Simulation summary

According to r2SCAN, intermetallic Ti₃Ru in Fm3̄m, No. 225 (pressure: 2.5 GPa) has a cell parameter a of 6.286 angstrom, a theoretical density of 6.543 g/cm³, an average nearest-neighbor distance of 2.722 angstrom, a min. Ti–1NN distance of 2.722 angstrom, a longest Ti bond length in the first coordination shell of 2.722 angstrom and a volume change of -1.524 %.